* Pb2ZrTiO6 (No. 160), Gd substituting for Zr: hybrid DFT (HSE06) (remark: this charge state isn't settled) d_min(Gd–O), q = +3 2.20 Å, displacement of Gd from the lattice site in charge state +3 0.16 Å, d_min(Gd–O), q = -1 2.15 Å, displacement of Gd from the lattice site in charge state -1 0.18 Å